compound, space group, system, method, remark, bulk modulus B [GPa]
Fe2Ni7Pt3, "C2/m, No. 12", -, DFT (r2SCAN), -, 218
CdMgS6Zn4, "P3m1, No. 156", -, PET-OMAD-S (machine-learned potential), -, 69
HfFeIr6, Fm-3m, -, SevenNet-0 (machine-learned potential), not the ground state, 307
Ge4O7S, "R3, No. 146", -, MACE-MPA-0 (machine-learned potential), -, 183
CoSnTe, "P2_1/c, No. 14", -, SevenNet-l3i5 (machine-learned potential), -, 83
Ni7Rh, "Fm-3m, No. 225", -, DFT (LDA), -, 256
GeLiLuPt, "F-43m, No. 216", fixed LiLuNiGe cell, MACE-MPA-0 (machine-learned potential), -, 210
Ca5Cd, "C2/m, No. 12", -, PET-OMat-S (machine-learned potential), -, 18
GeMgO6Sc2, "R3, No. 146", fixed MgSc2HfO6 cell, DFT (r2SCAN), -, 115
IrTa4Zn3, "Pmmm, No. 47", -, hybrid DFT (HSE06), -, 191
SrMoWS6, C2/c, -, PET-OMAD-S (machine-learned potential), -, 53
AsCsH, "C2/m, No. 12", -, DFT (PBEsol), -, 11